Computed values

## BaPbSnO4 (barium lead tin oxide) [Cmcm, orthorhombic]
SevenNet-0 (machine-learned potential) results
formation energy from the elements: -1.84 eV per atom